Simulation summary

PBE gives antifluorite lithium selenide (Fm-3m, No. 225) an ε(0) of 8.2.
PBEsol predicts that MgZnO2 (P4/mmm, No. 123) has an ε(0) of 16.1.
PBEsol predicts that SrCaC2O6 (R-3, No. 148) has an ε(0) of 10.8.
PBE gives In3Al2GaN6 (C2/m) (remark: doubtful) an ε(0) of 40.6.
PBEsol gives HfZrSnGeO8 (Pm, No. 6) an ε(0) of 20.4.
PBE gives Ba2SnO4 (barium orthostannate) (Pbam, No. 55) an ε(0) of 17.3.
PBE predicts that K4Ag2SbAs (Amm2, No. 38) (remark: doubtful) has an ε(0) of 12.7.
PBEsol gives Cs2GeF6 (cesium hexafluorogermanate) (P-3m1, No. 164) an ε(0) of 6.9.